Calculated properties

Q: What does PBE give for Hf substituting for Zr in Zr3Ti2Si3 (space group P63/mcm) (1 in 12)?
A: The substitution energy is 0.1 eV.

Task: estimate the PBE result for F replacing O (FO) in monteponite (cadmium monoxide) (1/16 substitution) (remark: doubtful).
Answer: substitution energy -1.4 eV

Q: What does PBE+D3(BJ) give for Sn substituting for Bi in NaBiTe2 (space group R-3m) (1 in 7) (remark: doubtful: it includes the strain energy of another functional's geometry)?
A: The substitution energy is 0.3 eV.

Q: What does PET-OMat-S (machine-learned potential) give for Ga substituting for Sn in SnSi2CGe2 (space group P3m1) (1 in 4)?
A: The substitution energy is -0.1 eV.

Task: estimate the SevenNet-0+D3(BJ) (machine-learned potential) result for Bi replacing Se (BiSe) (next to 3 W) in WMoSe₂S₂ (space group P3m1) (1/8 substitution).
Answer: substitution energy 1.7 eV

Q: What does vdW-DF-C09 give for Ni replacing Pt (NiPt) (next to 2 Li and 10 Pt) in LiPt₇ (space group Fm3̄m) (1/28 substitution) (remark: doubtful: it includes the strain energy of another functional's geometry)?
A: The substitution energy is 0.3 eV.

Task: estimate the PBEsol result for F replacing O (FO) in thenardite (disodium sulfate) (1/16 substitution).
Answer: substitution energy 1.0 eV

Task: estimate the LAK result for V substituting for Mo (site 2 of 2) in TiMoN2 (space group P3m1) (1 in 8) (remark: doubtful: it includes the strain energy of another functional's geometry).
Answer: substitution energy -1.2 eV

Task: estimate the r2SCAN result for P substituting for N in ScTaN2 (space group P63/mmc) (1 in 16).
Answer: substitution energy 4.0 eV

Q: What does r2SCAN give for Cu replacing Hg (CuHg) in cubic mercury(II) telluride (space group F4̄3m) (1/16 substitution)?
A: The substitution energy is 0.4 eV.

Task: estimate the PET-MAD-S 1.6 (machine-learned potential) result for Nb replacing Ti (NbTi) in titanium monosilicide (space group Cmmm) (1/16 substitution).
Answer: substitution energy 0.5 eV

Task: estimate the PBEsol result for Mn replacing Sn (MnSn) in SnGe (space group R3̄m) (1/14 substitution).
Answer: substitution energy 1.1 eV

Q: What does PBEsol give for B replacing Si (BSi) (next to 4 C) in Si₄C₃Ge (space group Pm) (1/16 substitution)?
A: The substitution energy is 1.2 eV.

Q: What does MACE-MPA-0 (machine-learned potential) give for Cd replacing Al (CdAl) in cubic aluminium nitride (space group F4̄3m) (1/16 substitution)?
A: The substitution energy is 4.9 eV.

Q: What does PBEsol give for Ti substituting for Ta in α-Ta2C (space group P-3m1) (1 in 18)?
A: The substitution energy is -0.1 eV.

Q: What does LDA give for Bi replacing Se (BiSe) (next to 3 Pt) in Sn₂PtS₄Se₂ (space group P3m1) (1/8 substitution) (remark: doubtful: it includes the strain energy of another functional's geometry)?
A: The substitution energy is 0.8 eV.

Q: What does PBEsol give for Te replacing I (TeI) in Cs₃RbBr₂I₂ (space group R3̄m) (1/8 substitution)?
A: The substitution energy is 2.8 eV.

Q: What does SevenNet-l3i5 (machine-learned potential) give for Si substituting for Al (next to 8 Al and 4 Mo) in NbMoAl6 (space group P4/mmm) (1 in 24)?
A: The substitution energy is 0.0 eV.

Q: What does PET-OMat-S (machine-learned potential) give for Mo replacing Re (MoRe) in TaRe (space group Cmmm) (1/16 substitution)?
A: The substitution energy is 0.0 eV.

Task: estimate the AM05 result for H replacing O (HO) in red copper oxide (space group Pn3̄m) (1/8 substitution) (remark: doubtful).
Answer: substitution energy 2.3 eV

Task: estimate the MACE-MPA-0 (machine-learned potential) result for Ti replacing Ta (TiTa) in ditantalum pentoxide (space group Cmmm) (1/8 substitution).
Answer: substitution energy 1.1 eV

Task: estimate the r2SCAN result for Se replacing C (SeC) in Ti₂HfCN₂ (space group I4/mmm) (1/5 substitution).
Answer: substitution energy 3.6 eV

Q: What does AM05 give for Au substituting for Pd in PdNiZn2 (space group Pmmm) (1 in 8) (remark: doubtful: it includes the strain energy of another functional's geometry)?
A: The substitution energy is 0.7 eV.

Q: What does r2SCAN give for O replacing Cl (OCl) (site 2 of 4) in BaMgF₂Cl₂ (space group Cm) (1/8 substitution) (remark: doubtful: it includes the strain energy of another functional's geometry)?
A: The substitution energy is 2.0 eV.